Compound  Symmetry  Functional  Remark  ΔE_mix vs. I4mm CaRh2GeP and I4mm CaPd2GeP [meV per atom]
CaPdRhGeP  C2  rev-vdW-DF2  doubtful: it includes the strain energy of another functional's geometry  38.68